Q: What does MS-B86bl give for trigonal BaSi2?
A: The D(E) averaged from about 0.4 eV below to about 0.4 eV above EF is 0.293 states/eV per atom.

Q: What does MACE-MPA-0 (machine-learned potential) give for monoclinic BiRh2S2Sb (P2_1) ((4,4) superlattice)?
A: The atomic volume is 19 Å³ per atom.

Q: What does r2SCAN give for rhombohedral Mo3Nb2Ta4W3 (R-3m) ((1,1) superlattice)?
A: The crystal density is 13.85 g cm⁻³, the mean nearest-neighbor separation is 2.782 Å, the cell parameter a is 5.270 Å, the length of lattice vector c is 26.16 Å, the average distance from Mo to its 6 nearest neighbors is 2.634 Å and the average distance from W to its 6 nearest neighbors is 2.652 Å.

Q: What does LDA give for HfNbSeSTe2 (P3m1) (1 + 1 superlattice)?
A: The formation energy from the elements is -0.9 eV atom⁻¹.